First-principles data

Compound  System  Theory  Remark  Result
regular O atom near the interface of Al2O3 on cation-terminated In0.5Ga0.5As(001)  1.0 Å into the amorphous Al2O3 from interface 1, the upper cation-terminated (001) face of In0.5Ga0.5As against Al2O3, total charge +1, reaction: H in a bond of the channel → H on the interface's O  HSE06 + transition-state theory with a kT/h prefactor  one path at one site in one model; not checked against measurements  log10(kf/s⁻¹) with zero-point energy correction at 125 °C 9.2; log10(kf/s⁻¹) with zero-point energy correction at 400 °C 10.9; log10 of the reverse-reaction rate per second with zero-point vibrational energy correction, 125 °C -3.7; log10 of the reverse-reaction rate per second with zero-point vibrational energy correction, 400 °C 3.3
Si₂Ge≡Ge• centre near the SiO2/relaxed Si0.75Ge0.25(001) interface  0.9 Å into the Si0.75Ge0.25 from interface 1, total charge 0, reaction: Ge• + H2O → Ge-OH + H  HISS + transition-state theory with a kT/h prefactor  one path at one site in one model; the released atom ends up bonded, not free; an end point may not be fully relaxed; not checked against measurements  log10(kf/s⁻¹) with zero-point energy correction at 125 °C 3.5; log10(kf/s⁻¹) with zero-point energy correction at 400 °C 7.5; log10 of the reverse-reaction rate per second with zero-point vibrational energy correction, 125 °C 3.3; log10 of the reverse-reaction rate per second with zero-point vibrational energy correction, 400 °C 7.5
O vacancy near the SiO2/Si(001) interface (model 3)  0.9 Å into the Si from interface 1, total charge +1, reaction: Si-H-Si → Si-Si + H on a nearby anion  HSE06 + transition-state theory with a kT/h prefactor  one path at one site in one model; not checked against measurements  log10(kf/s⁻¹) with zero-point energy correction at 125 °C -9.2; log10(kf/s⁻¹) with zero-point energy correction at 400 °C 0.1; log10 of the reverse-reaction rate per second with zero-point vibrational energy correction, 125 °C 1.8; log10 of the reverse-reaction rate per second with zero-point vibrational energy correction, 400 °C 6.5
trivalent carbon defect bonded to three silicon atoms near the interface of SiO2 on the polar faces of 4H-SiC  0.8 Å into the 4H-SiC from interface 2, the C face, (000-1), of 4H-SiC against SiO2, total charge 0, reaction: C-H + HCl → C-Cl + H2  r²SCAN + transition-state theory with a kT/h prefactor  one path at one site in one model; an end point may not be fully relaxed; the reactants have a lower arrangement; not checked against measurements  log10(kf/s⁻¹) with zero-point energy correction at 125 °C -59.2; log10(kf/s⁻¹) with zero-point energy correction at 400 °C -29.5